DFT results

crystal, space group, system, method, remark, result
HfZrO4 (hafnium zirconium oxide), Pc, "nearest-neighbor Sc_{Hf}–F_{O} pair, polar orthorhombic phase, Hf and Zr in alternate (001) planes, charge -1, spin 1/2, on the O site with 2 Hf and 1 Zr at a mean 2.11 Å, about C1 symmetry, nucleus: Zr with 7 O at 2.06 to 2.26 Å, 3.52 Å from the atom with the most spin", DFT-HSE06, not checked against measurements, quadrupole interaction constant eQV_zz/h for zirconium-91 -21.4 MHz; EFG asymmetry parameter η 0.63
m-ZrO2, -, "nearest-neighbor F_{O}–F_{O} pair, charge +1, spin 1/2, on the O site with 3 Zr at a mean 2.09 Å and the O site with 3 Zr at a mean 2.09 Å, about C1 symmetry, nucleus: Zr with 7 O at 2.07 to 2.27 Å, 3.28 Å from the atom with the most spin", r2SCAN on HSE06 geometries, not checked against measurements, quadrupole interaction constant eQV_zz/h for zirconium-91 -16.8 MHz